Simulation summary

compound	space group	case	functional	remark	surface energy [J/m2]
CaSnO3	R-3	(0001) surface, 20.3 Å film	DFT (PBEsol)	-	0.85
monoclinic cobalt monogermanide(100)	-	11.6 Å slab	SevenNet-l3i5 (machine-learned potential)	-	1.60
FeMnTiV(110)	P4mm	4.1 Å slab	DFT (PBEsol)	doubtful	2.90
beta-sodium disulfide(11-20)	-	8.9 Å slab	r2SCAN meta-GGA	-	0.46